r2SCAN+rVV10 run on holmium zirconium oxide Ho4Zr3O12 (P-1, no. 2) finished: heat of formation = -3.94 eV per atom
r2SCAN meta-GGA run on Sc6Fe2Tl intermetallic (Immm, no. 71) finished: heat of formation = -0.14 eV per atom
GGA-PBEsol run on holmium scandium sulfide Ho3Sc2S7 (Cm, no. 8) finished: heat of formation = -2.10 eV per atom
r2SCAN meta-GGA run on Co3Si (P63/mmc) finished: heat of formation = -0.14 eV per atom
r2SCAN+U run on Sr2Cu(AsO4)2 (C2/m, no. 12) finished: heat of formation = -2.13 eV per atom
r2SCAN meta-GGA run on Mo2CrIr5 intermetallic (Amm2, no. 38) finished: heat of formation = -0.29 eV per atom
HSE06 hybrid DFT run on tungsten oxide W17O47 (P2/m, no. 10) finished: heat of formation = -2.10 eV per atom
HSE06 hybrid DFT run on ordered MgSiAs1.5P0.5 (C2, no. 5) finished: heat of formation = -0.42 eV per atom